Simulation summary

Crystal  System  Theory  Remark  Result
surface reaction cyclo[CH(SiH)CHCHCHCH](ads) → cyclo[CH(Si)CHCHCHCH](ads) + H(ads) on PtSi(011) (Si termination, b < a < c setting)  -  r2SCAN+rVV10//rev-vdW-DF2  not checked against measurements  reaction energy (each species adsorbed separately) -0.28 eV
the reaction SiH3F* → SiH2F* + H* on Si-terminated TaSi2(10-12)  -  optB88-vdW//rev-vdW-DF2  not checked against measurements  reaction energy (each species adsorbed separately) -0.31 eV
W(110) with a terrace F coverage of 0.9 nm⁻²  etch step *WO2 + *F → WO2F(g) (the W is an adatom, and takes F from the terrace), surface unit cell of 1.13 nm²  r2SCAN+rVV10  not checked against measurements  reaction energy (to the adsorbed products, before desorption) -0.16 eV
reaction SiH3SiH* → SiH3* + SiH* on Si/Ti-terminated C54-TiSi2(131) (axes a < b < c)  -  RPBE//rev-vdW-DF2  not checked against measurements; an adsorbate has partly split  reaction energy (each species adsorbed separately) -0.66 eV
CH₃CCHC(CH₃)O* + O* formation from acetylacetonate (acac*) on Al/Co-terminated CoAl(110)  acac: acetylacetonate  rev-vdW-DF2  not checked against measurements  reaction energy (each species adsorbed separately) -0.28 eV
CH₃C(NH)NH₂* → CH₃C(N)NH₂* + H* on Co(0001)  -  rev-vdW-DF2  not checked against measurements  reaction energy (each species adsorbed separately) -0.58 eV
elementary step SiFN(CH₃)₂* + * → N(CH₃)₂* + SiF* on tetragonal WSi₂(112) with Si termination  -  RPBE//rev-vdW-DF2  not checked against measurements; the surface itself rearranges  reaction energy (each species adsorbed separately) -0.22 eV
a-MoO₃ with 4.1 OH/nm² (Mo native oxide model)  reaction [C6H6N]* + MoCl5 → Cl* + [C6H6N]MoCl4 at a full inhibitor layer of aniline (bound by aniline + OH* → C6H6N* + H2O; 2.7 per nm²), 1.46 nm² surface unit cell  r2SCAN+rVV10  not checked against measurements; a structure isn't fully relaxed; one patch of a glass that a learned potential made  reaction energy (from the separated reactants to the separated products) 0.20 eV
methylated amorphous SiO₂ with 2.8 Si-CH₃/nm² and 1.4 OH/nm² (model of SiOCH)  reaction APTES → C9H22NO3Si* + H* (by N-H scission, opening one of the surface's Si-O bonds; APTES = (3-aminopropyl)triethoxysilane), 1.45 nm² surface unit cell  optB88-vdW//r2SCAN+rVV10  not checked against measurements; one patch of a glass that a learned potential made; the slab may have a lower form  reaction energy (from the separated reactants to the adsorbed products) -1.05 eV
IrH(PF₃)₃(ads) → IrH(PF₃)₂(ads) + PF₃(ads) on IrSi(011) with Si termination, axes b < a < c  -  rev-vdW-DF2  this method puts whole depositions too far uphill  reaction energy (each species adsorbed separately) -0.85 eV
the reaction CNH2* → NH2* + C* on Si-terminated TiSi(210) (axes b < c < a)  -  rev-vdW-DF2  not checked against measurements; the surface itself rearranges  reaction energy (each species adsorbed separately) 0.21 eV
RuH₂(PF₃)₄(a) + H(a) → RuH(PF₃)₄(a) + H₂(a) on RuAl(100) (Al-terminated)  -  optB88-vdW//rev-vdW-DF2  this method puts whole depositions too far uphill  reaction energy (each species adsorbed separately) -0.76 eV
the reaction Ti(NH2)Cl2* → Ti(NH)Cl2* + H* on N/Ti-terminated TiN(100)  -  RPBE//rev-vdW-DF2  this method puts whole depositions too far uphill  reaction energy (each species adsorbed separately) 0.34 eV
amorphous silicon nitride with excess silicon and 13 at.% incorporated H (SiN:H, simulated as Si₅₂N₅₆H₁₆)  reaction Si-N + NH3 → Si-NH2 + H-N of one molecule with one Si-N bond, attack on Si with 3 N and 1 Si neighbours at one 1.78 Å bond chosen for a low-lying transition state, the departing N joined to 3 Si at 103° and 113° to the bond  rev-vdW-DF2 on r2SCAN+rVV10 geometries  the same calculation in r2SCAN+rVV10 missed its lab check on reaction energies; the glass is a bond-switching model  reaction energy (from the free gas and the empty glass, negative if favourable) -0.15 eV
H₂* + Cl* → HCl* + H* on the mixed cobalt–silicon-terminated (100) surface of CoSi  -  optB88-vdW//rev-vdW-DF2  not checked against measurements  reaction energy (each species adsorbed separately) 1.14 eV
non-crystalline Ta₂O₅ with 4.7 surface OH groups per square nanometer  reaction AcOH → OAc* + H* (by O-H scission; AcOH = acetic acid), 1.27 nm² surface unit cell  optB88-vdW//r2SCAN+rVV10  not checked against measurements; one patch of a glass that a learned potential made; the slab has a lower form  reaction energy (from the separated reactants to the adsorbed products) -1.30 eV